Simulation summary

[DFT-r2SCAN] amorphous 4:1:1 indium-gallium-zinc oxide, 12 non-hydroxyl O atoms (those within 4 Å of the defect) at interstitial H (charge +1; as a hydroxyl; nearest metals In at 2.4 Å, In at 2.8 Å, In at 2.8 Å, In at 2.9 Å and Ga at 3.0 Å) (remark: not checked against measurements; a learned potential made the glass; without the cell's charged background, about 0.2 eV higher per unit of positive charge): initial-state contribution to the mean oxygen 1s binding-energy shift from the same atoms in the absence of the defect = 0.10 eV
[RPBE + transition-state theory with r²SCAN vibrations] Al3Ta in I4/mmm, interstitial Al, D022 structure (remark: the same calculation in r2SCAN missed its lab check on diffusion in compounds): log10 of the defect diffusivity in the basal plane in cm²/s at 300 °C = -11.0
[HSE06 ΔSCF] Al₂O₃ on InP(001) with In termination, mean line of the regular In atoms inside the InP in a stack (remark: one small model of the interface): In 3d binding-energy shift from gaseous InCl₃, with the solid referenced to the VBM of InP and the gas to the vacuum level = -9.76 eV
[HSE06 ΔSCF on r²SCAN geometries] 4H-SiC, hydrogen-carbon pair (Hᵢ–C_{Si}), 4H polytype, charge +1, on the Si site with 4 C at 1.88 to 1.89 Å, atom: C with 1 H at 1.09 Å and 3 Si at 1.85 to 1.86 Å, 1.1 Å from the defect (remark: such values missed their lab check; it made C-H's shift too negative): carbon 1s core-electron binding energy minus its value at the same site in the defect-free lattice = 0.15 eV, C 1s core-level binding energy shift relative to the average over C sites in the perfect crystal = 0.12 eV
[HSE06+D3(BJ)//r²SCAN+rVV10] one Pd atom adsorbed on clean p(2×2)-reconstructed Si(100) with asymmetric dimers (remark: the same calculation in r2SCAN+rVV10 missed its lab check on metal adatoms; D3's coefficients switch near this geometry): adatom adsorption energy E_ads (gas-phase atom as zero, negative if bound) = -3.852 eV
[ωB97X-D3(BJ)] gaseous Se(NMe2)⁻, singlet, anion of: (dimethylamido)selenium: zero-point energy = 2.221 eV
[harmonic transition-state theory on RPBE//rev-vdW-DF2] *CH₃C(CH)CH₃ → *CH₃C(C)CH₃ + *H over Ru(0001): log10(k_1/s⁻¹), forward step, T = 200 °C = 12.9, log10(k_1/s⁻¹), forward step, T = 300 °C = 13.0, log10(k_1/s⁻¹), forward step, T = 400 °C = 13.1, log10 k_b (s⁻¹ per site, unit coverages) at 300 °C = 7.5
[r²SCAN with HSE06 band edges] MgO in Fm-3m, Be on Mg's site: most positive stable charge state = 1 e, minimum stable charge state = 0.00 e
[scalar-relativistic CCSD(T)] an isolated pair of neutral Cl and Ta atoms, lowest electronic state found, relative to the separate atoms (remark: not checked against measurements): potential energy of interaction with the atoms 0.4 Å apart = 3352.9 eV, potential energy of interaction with the atoms 0.45 Å apart = 2359.6 eV, potential energy of interaction with the atoms 0.5 Å apart = 1687.2 eV, potential energy of interaction with the atoms 0.6 Å apart = 921.1 eV, potential energy of interaction with the atoms 0.7 Å apart = 544.1 eV, potential energy of interaction with the atoms 0.8 Å apart = 333.8 eV
[DFT-r2SCAN] amorphous InZnO_x (In/Zn = 1/5), In atom (bonded to 6 O; 3.80 Å from the defect) at an O vacancy (charge 0; the missing O was bonded to 4 Zn; nearest metals Zn at 1.5 Å, Zn at 1.8 Å, Zn at 2.0 Å, Zn at 2.4 Å and Zn at 3.2 Å) (remark: not checked against measurements; a learned potential made the glass; with the core hole its sign may differ): In 1s BE shift (initial state only) vs. mean In BE of the defect-free film = 0.05 eV, initial-state contribution to the In 1s binding energy shift, referenced to the same atom with no defect present = -0.01 eV
[scalar-relativistic r²SCAN] Sn + Xe system (two neutral atoms in free space), lowest-lying state found, unrestricted orbitals: N_α − N_β at R = 1 Å = 2, N_α − N_β at R = 1.1 Å = 2, N_α − N_β at R = 1.2 Å = 2, N_α − N_β at R = 1.3 Å = 2, N_α − N_β at R = 1.4 Å = 2, N_α − N_β at R = 1.5 Å = 2
[LAK on r²SCAN geometries] InGaZnO₄ in a low-density amorphous state at 4.75 g/cm³, Ga atom (bonded to 4 O; 3.80 Å from the defect) at an O vacancy (charge +2; the missing O was bonded to 1 In, 1 Ga and 1 Zn; nearest metals Zn at 2.0 Å, In at 2.3 Å, Ga at 2.9 Å, Zn at 3.2 Å and Ga at 3.3 Å) (remark: such values missed their lab check; a learned potential made the glass): ⁷¹Ga NMR quadrupolar coupling parameter C_Q = -15.4 MHz